Calculated properties

| formula | space group | case | theory | remark | result |
|---|---|---|---|---|---|
| SiO2/Si0.5Ge0.5(001) stack with the Si0.5Ge0.5 coherently strained to silicon | - | Si atom (bonded to 4 O at 1.53 to 1.69 Å; 1.5 Å from the defect's centre; 4.0 Å into the amorphous SiO2 from the interface) at an O dangling bond (backed by one Si) (charge -1; 5.5 Å into the amorphous SiO2 from the interface) in a stack | HSE06 | one small model of the interface; the alloy is an ordered stand-in | q_Si (IAO, ground state) 1.72 e |
| sinoite (N2OSi2) | - | C_N–C_N pair, charge 0, spin 1, about C1 symmetry, nucleus: N with 3 Si at 1.72 to 1.73 Å, 2.83 Å from the atom with the most spin | DD-PBE0 on HSE06 geometries | - | a_iso(¹⁴N) 3.81 MHz; ¹⁴N anisotropic hyperfine constant b (A∥ = a + 2b) 0.78 MHz; e²Qq/h (¹⁴N) -2.18 MHz; net spin within the atom's Voronoi cell 0.029 electrons |
| amorphous In-Ga-Zn oxide (In:Ga:Zn = 5:1:3) | - | O atom (bonded to 3 In; 2.71 Å from the defect) at an O vacancy holding two H (charge 0; as two H on metals; the missing O was bonded to 2 In and 2 Zn; nearest metals In at 2.1 Å, Zn at 2.3 Å, In at 2.4 Å, Zn at 2.6 Å and Zn at 3.7 Å) | r2SCAN | not checked against measurements; a learned potential made the glass; with the core hole its sign may differ | O 1s XPS binding energy shift (initial-state approximation) referenced to the mean of all O sites in the defect-free film -0.61 eV; initial-state contribution to the O 1s binding energy shift, referenced to the same atom with no defect present -0.08 eV |
| a-Ga-Zn-O (cation ratio Ga:Zn = 2:1) | - | Ga atom (bonded to 4 O; 3.65 Å from the defect) at an O vacancy (charge 0; the missing O was bonded to 2 Ga and 1 Zn; nearest metals Ga at 1.4 Å, Ga at 1.6 Å, Zn at 2.4 Å, Ga at 3.1 Å and Ga at 3.3 Å) | LAK on r2SCAN geometries | such values missed their lab check; a learned potential made the glass | ⁷¹Ga quadrupole coupling C_Q (eQV_zz/h) 13.9 MHz |
| reaction Ru(chd)(CO)3* → Ru(CO)3* + chd* on Al-terminated RuAl(100) precovered with 4.3 C2H5 per nm² | - | 1.61 nm² cell, chd: 1,3-cyclohexadiene | optB88-vdW//rev-vdW-DF2 | the same calculation in rev-vdW-DF2 missed its lab check on clean surfaces' barriers; any barrier to entering the layer is left out | ETS relative to the gas-phase reactant -0.12 eV |
| the reaction (CH3)3CNH2* → (CH3)3CNH* + H* on Mo(110) precovered with 10.7 CO per nm² | - | 1.12 nm² cell | harmonic transition-state theory on rev-vdW-DF2 | this method missed its lab check on clean surfaces' barriers; may be too fast, as any rise to the separated fragments isn't counted | base-10 logarithm of the forward reaction rate constant in s⁻¹ at 200 °C -1.2; base-10 logarithm of the forward reaction rate constant in s⁻¹ at 300 °C 0.8; base-10 logarithm of the forward reaction rate constant in s⁻¹ at 400 °C 2.2; log₁₀ of the reaction probability per gas-surface collision at 300 °C, without blocking by the layer -11.9 |
| reaction Al(CH3)3* → Al(CH3)2* + CH3* on Al/Ni-terminated NiAl(110) precovered with 3.0 Me-amd per nm² | - | 1.64 nm² cell, Me-amd: N,N'-dimethylacetamidinate | harmonic transition-state theory on rev-vdW-DF2 | this method missed its lab check on clean surfaces' barriers; the saddle has no imaginary mode on a rigid slab | base-10 logarithm of the forward reaction rate constant in s⁻¹ at 200 °C -3.1; base-10 logarithm of the forward reaction rate constant in s⁻¹ at 300 °C -1.1; base-10 logarithm of the forward reaction rate constant in s⁻¹ at 400 °C 0.4; lg(k_rev/s⁻¹) at 300 °C, site-normalised, unit coverages 2.2; log₁₀ of the reaction probability per gas-surface collision at 300 °C, without blocking by the layer -14.1 |
| second intermediate in the aqueous cleavage of the Hf-O bond of Hf(OSiH3)2(OH)-OSiH3 (a cluster model of a silicate of Hf) by H2O2 (keeping its O-O bond) | - | 3 further explicit waters, etchant at 1 mol/L, a path on which the metal first binds the new group; at this point: with the bond whole and a new group other than water on the metal | B3LYP-D4/C-PCM | - | r(Hf–O_leaving) 2.324 Å |
| Al | Fm-3m | Ar interstitial migration, lowest-energy state has Ar occupying an Al site with that Al displaced, Ar partial pressure 1 bar, assuming dilute solution and no compound | r2SCAN + harmonic transition-state theory | not checked against measurements; the small cell strains the interstitial, raising its energy; the small cell strains the saddle, raising its energy; reaching this path from the most stable site may cost more | base-10 logarithm of the permeability in atoms per meter per second at 100 °C -106.9; base-10 logarithm of the permeability in atoms per meter per second at 400 °C -52.0; base-10 logarithm of the permeability in atoms per meter per second at 800 °C -26.5 |
| dissociation of adsorbed Ni(CH2CHCH2)2 into adsorbed Ni(CH2CHCH2) and CH2CHCH2 on the Ni/Si-terminated NiSi(111) surface bearing 2.6 H atoms per nm² | - | supercell area of 1.16 nm² | optB88-vdW//rev-vdW-DF2 | the same calculation in rev-vdW-DF2 missed its lab check on clean surfaces' barriers; the layer rearranges into a higher form than its reference, and a lower one may exist | intrinsic activation energy of the surface step, from the adsorbed reactant 0.57 eV; ETS relative to the gas-phase reactant -1.78 eV; transition-state energy relative to that on the clean surface, both referenced to the gas phase 0.80 eV |
| a-Ga-Zn-O (cation ratio Ga:Zn = 5:1) | - | Ga atom (bonded to 5 O; 3.94 Å from the defect) at an O vacancy with one H 3.9 Å away (charge -1; as H on metal; the missing O was bonded to 2 Ga and 2 Zn; the metals nearest to the vacant site are Ga at 1.4 Å, Ga at 1.7 Å, Ga at 2.1 Å, Ga at 3.0 Å and Ga at 3.6 Å) | HSE06 on r2SCAN geometries | such values missed their lab check; a learned potential made the glass; metals trap two of the electrons; the sign means little, as η is near 1 | ⁷¹Ga quadrupole coupling C_Q (eQV_zz/h) 14.2 MHz |
| clean Cu(100) | - | ordered monolayer of the phosphonic acid C6H6F9O3P (R-PO(OH)2 → RPO3H* + ½ H2, R = 1H,1H,2H,2H-perfluorohexyl), surface density 2.25 molecules per nm², 1 in each cell | optB88-vdW on rev-vdW-DF2 geometries | this kind of calculation missed its lab check; such changes were mostly too negative; noisy by about 0.05 eV | ΔWF upon coating -0.70 eV |